{"formula": "2H-SiC", "sg": "P63mc", "case": "started as wurtzite", "xc": "DFT (PBEsol)", "energy relative to the P3m1 structure [meV/atom]": 2.97}